first-order saddle point on the gas-phase ligand-exchange pathway from Pt(CH₂CHCH₂)₂ + Al(CH₃)₃ to Pt(CH₂CHCH₂)(CH₃) + Al(CH₂CHCH₂)(CH₃)₂, singlet reaction channel; ωB97X-D3(BJ); interatomic distance R(Al-C) of the incipient bond: 2.27 angstrom; Mayer bond order of the developing aluminum–carbon bond: 0.55
surface dissociation step Al(CH₃)F₂* + * → Al(CH₃)F* + F* on Al/Ir-terminated IrAl(110); rev-vdW-DF2 (remark: this method missed its lab check); Ea from the adsorbed reactant: 0.71 eV; energy of the activated complex relative to the reactant in the gas phase: -1.32 eV
CCNH₂ on Ni/Si-terminated NiSi(111); rev-vdW-DF2 (remark: this method missed its lab check); formation energy E_f with respect to gaseous CH₄, NH₃ and H₂: 2.81 eV
clean (100) surface of germanium with p(2×2) ordering of buckled dimers, C atom (in C2H6N; bonded to 3 H and N; one of 2 alike) of the adsorbed product of the step SiMe3(NMe2) → SiMe3* + NMe2*, surface coverage 0.78 nm⁻²; HSE06 ΔSCF on r2SCAN+rVV10 geometries (remark: its lab check passed, but had no case like this; the product may have lower forms); C 1s BE (vs. E_vac of the adsorbate-free surface, one-point calibration to experiment): 289.79 eV
gaseous SiCl3(dmp)⁻, doublet, anion of: trichloro(3-dimethylaminopropyl)silane; ωB97X-D3(BJ); maximum Hirshfeld net spin (α − β) at any one chlorine centre: 0.15; Hirshfeld spin population on the 3-dimethylaminopropyl ligand: 0.09
cubic iridium (Ir) [Fm3̄m, No. 225], I trapped at a vacancy, equilibrium vacancies, 1 bar I2, compound formation excluded; PBEsol on rescaled r2SCAN geometries (remark: not checked against measurements); base-10 logarithm of the solid solubility of iodine at 100 °C in atoms per matrix atom: -60.9; base-10 logarithm of the solid solubility of iodine at 400 °C in atoms per matrix atom: -35.7; base-10 logarithm of the solid solubility of iodine at 800 °C in atoms per matrix atom: -24.0
clean (0001) facet of Ru, H2 adsorbed on a full inhibitor layer of butylphosphonic acid (bound by BuPO3H2 → PC4H10O3* + ½ H2; 5.7 per nm²), A = 1.57 nm², P = 10 Pa; transition-state theory on optB88-vdW//r2SCAN+rVV10 (remark: r2SCAN+rVV10 missed its lab check on layers' densities and losses; includes a rearrangement of the surface); lg θeq for molecular adsorption at 250 °C, with no reactions considered: -9.5
gas-phase reaction [In(vinyl)Cl2]2 → 2 In(vinyl)Cl2; a collision-limit estimate on ωB97M(2)//PBE0-D3(BJ) (remark: not checked against measurements); upper bound on log10(k∞/s⁻¹) at 200 °C: 4.8; upper bound on log10(k∞/s⁻¹) at 300 °C: 7.3; upper bound on log10(k∞/s⁻¹) at 400 °C: 9.0
silicon dangling bond (three carbon neighbors) with added fluorine near the interface between SiO₂ and the (112̄0) face of 4H-SiC, d = 0.8 Å into 4H-SiC from interface 1; DFT (r2SCAN) (remark: one site in one model; shallow levels aren't counted; a lower structure may be missing); stable charge state in the p-type limit (EF at the top of the 4H-SiC valence band): 1 e; stable charge state for EF at the 4H-SiC conduction band minimum: 0.00 e
perovskite LaScO3, (001) film at -2% biaxial strain, space group P21/m, pseudocubic axes a ≤ b; DFT (LDA) (remark: the same calculation in r2SCAN+rVV10 missed its lab check; r2SCAN+rVV10 missed a lab check of how strain shifts anatase's soft mode); wavenumber of the soft transverse optical phonon polarised along a: 174 cm⁻¹; soft TO mode frequency for E ∥ b: 148 cm⁻¹; soft phonon frequency for polarization along c: 174 cm⁻¹; soft-mode fraction of the ionic dielectric tensor component ε_ion,aa: 0.20; soft-mode fraction of the ionic dielectric tensor component ε_ion,bb: 0.51; fraction of the c-axis ionic permittivity due to the soft mode: 0.33
cubic (B1) Al₀.₇₅Sc₀.₂₅N with 12.5% Mg on the cation sublattice and 4.17% compensating vacancies on the N sublattice, fully relaxed, single Al₃₀Sc₁₂Mg₆N₄₆ SQS; r2SCAN+rVV10; volume/cation: 18.72 Å³
amorphous Al2O3 on amorphous Si3N4, Al atom (bonded to 1 O at 1.78 Å and 3 N at 1.84 to 1.95 Å; 0.8 Å into the amorphous Si3N4 from the interface) in a stack; hybrid DFT (HSE06) (remark: one small model of the interface); q_Al (IAO, ground state): 1.21 e